[HSE06] interstitial H near the a-Al2O3/a-SiO2 interface, 2.5 Å from interface 2 in a-Al2O3, bonded to 1 O for q = +1 and to 2 Al for q = -1 (remark: one site in one model; a metastable level; its depth differs with its charge; this method missed its lab check; includes rebonding): ε_vert(0→+1) − E_VBM(a-Al2O3) = 1.59 eV, E_rel (q: 0 → +1, after the vertical transition) = 3.60 eV, ΔQ (+1/0) = 5.0 amu^½ Å